Computed values

TlYbS2 (space group P63/mmc) by SCAN+rVV10 (remark: 4f levels left out) → hole mass (harmonic mean over directions) 0.347 m_e
LaCdPS (space group R3̄m), shear strain of +3.6% between the [0001] and [11̄00] directions by optB88-vdW → hole mass (harmonic mean over directions) 0.683 m_e
K₂TeCl₄I₂ (space group I4/m) by DFT-PBEsol → hole mass (harmonic mean over directions) 1.407 m_e, shear modulus (Hill average) 4.45 GPa, Young's modulus (Hill average) 11.51 GPa, elastic constant C11 13.69 GPa, elastic constant C12 3.71 GPa
ordered Cd₀.₁₂₅Zn₀.₈₇₅Se (space group P3m1) by DFT (r2SCAN) → hole mass (harmonic mean over directions) 0.481 m_e
lithium silver lutetium selenide (Li₃AgLu₄Se₈) (space group P3̄m1) by DFT (LDA) → hole mass (harmonic mean over directions) 0.281 m_e
C₁₀H₁₂O₈ (space group P1̄) by rVV10 (remark: doubtful: the cell isn't fully relaxed) → hole mass (harmonic mean over directions) 5.229 m_e
Pb3Hg2S4Se (space group I-4m2) by revTPSS → hole mass (harmonic mean over directions) 0.849 m_e
CsRbSb2O5 (space group P1), on the lattice of CsRbBi2O5 by DFT (r2SCAN) (remark: doubtful) → hole mass (harmonic mean over directions) 3.433 m_e
potassium lithium phosphide (K₂LiP) (space group Cmcm) by DFT-PBEsol → hole mass (harmonic mean over directions) 2.468 m_e, shear modulus (Hill average) 10.28 GPa, Young's modulus (Hill average) 26.21 GPa, Poisson's ratio (Hill average) 0.274, longitudinal speed of sound in a polycrystal 4.372 km/s
calcium manganese tungsten oxide (CaMnWO₆) (space group P312) by BEEF-vdW → hole mass (harmonic mean over directions) 2.072 m_e, largest spin moment on one atom 2.768 μB
Li₆AsBi (space group P6̄m2) by BEEF-vdW → hole mass (harmonic mean over directions) 0.290 m_e
chalcopyrite AgGaS2 (space group I-42d), -1.6% biaxial strain in the (110) plane by DFT-PBEsol → hole mass (harmonic mean over directions) 0.377 m_e, mean in-plane stress, positive in tension -1.829 GPa
cesium rubidium tungsten oxide (CsRbWO₄) (space group I4̄) by DFT-PBEsol (remark: doubtful) → hole mass (harmonic mean over directions) 7.187 m_e
HgZn₄SeTe₄ (space group Cm) by DFT-PBEsol → hole mass (harmonic mean over directions) 0.381 m_e
potassium hafnium oxide (K₂Hf₂O₅) (space group C2/m) by DFT-PBEsol (remark: doubtful) → hole mass (harmonic mean over directions) 2.670 m_e
gallium aluminum phosphide (Ga₂Al₅P₇) (space group R3m), uniaxial ε_[112̄0] = +2%, ε_⊥ = 0 by DFT (r2SCAN) → hole mass (harmonic mean over directions) 0.347 m_e, energy relative to the unstrained cell 4.156 meV/atom, uniaxial stress, positive in tension 3.272 GPa
CHN₅O₃ (space group Cc), -1.6% [001] uniaxial strain by DFT (LDA) → hole mass (harmonic mean over directions) 4.089 m_e
SiH₄ (space group I4̄3m), P = 1 GPa by r2SCAN+D3(BJ) → hole mass (harmonic mean over directions) 1.075 m_e
K2ScInO4 (space group P-6m2) by DFT (r2SCAN) → hole mass (harmonic mean over directions) 1.300 m_e
potassium oxide (K₂O) (space group R3̄m) by DFT-PBEsol (remark: doubtful) → hole mass (harmonic mean over directions) 7.482 m_e
lead tin telluride (Pb₃SnTe₄) (space group C2/m), +1% equibiaxial strain in (001) by DFT-PBEsol (remark: doubtful) → hole mass (harmonic mean over directions) 0.082 m_e
CaPbC₂O₆ (space group R3̄) by SCAN → hole mass (harmonic mean over directions) 3.093 m_e, median energy of the optical transitions 8.204 eV
C₁₈H₁₀Cl₂As₂ (space group P2₁/c) by r2SCAN+D3(BJ) (remark: doubtful) → hole mass (harmonic mean over directions) 4.326 m_e
hafnium zirconium titanium oxide (Hf₂ZrTiO₈) (space group Pm), uniaxial ε_[001] = +3%, ε_⊥ = 0 by DFT-PBEsol → hole mass (harmonic mean over directions) 2.902 m_e, energy relative to the unstrained cell 7.083 meV/atom, uniaxial stress, positive in tension 4.103 GPa